{"compound": "hydroxylated α-Al₂O₃(0001) (5.1 terminal OH/nm², 5.1 bridging OH/nm²)", "system": "B atom (in BCl2; bonded to 2 Cl, and to 2 O of the surface) of reacted BCl3 (split into BCl2 (on O) and Cl (on Al)), at a coverage of 0.73/nm²", "method": "r2SCAN ΔSCF on r2SCAN+rVV10 geometries", "remark": "its lab check passed, but had no case like this; other products may be lower", "BE(B 1s) relative to E_vac of the surface prior to adsorption (single-line experimental calibration) [eV]": 198.84}